Simulation summary

Q: What does r²SCAN ΔSCF on HSE06 geometries give for an Al atom (bonded to 4 O at 1.74 to 1.84 Å; 2.1 Å from the defect's centre; 5.0 Å into the amorphous Al2O3 from the interface) at an O vacancy (charge 0; 5.2 Å into the amorphous Al2O3 from the interface) in a stack of bilayer of a-Al2O3 on top of a-In3GaZn2O8 (remark: atoms' shifts narrowly missed their lab check; one small model of the interface; the frozen core made Al's shifts 12% off in test molecules)?
A: The Al 2p binding energy shift relative to the average inside the defect-free amorphous Al2O3 is -0.39 eV.

Task: estimate the r²SCAN ΔSCF on HSE06 geometries result for an Al atom (bonded to 3 N at 1.87 to 1.88 Å and 1 S at 2.25 Å; bonded to the added S; 1.7 Å into the Al0.25Ga0.75N from the interface at the N face (000-1) of Al0.25Ga0.75N) at an N dangling bond (backed by three Al) with S in place of the N (charge 0; 0.7 Å into the Al0.25Ga0.75N from the interface at the N face (000-1) of Al0.25Ga0.75N) in a stack of Al2O3 film on the Al0.25Ga0.75N(0001) substrate (remark: atoms' shifts narrowly missed their lab check; one small model of the interface; the glass has partly ordered; the frozen core made Al's shifts 12% off in test molecules).
Answer: Al 2p BE shift (reference: mean line position inside defect-free Al0.25Ga0.75N) 0.09 eV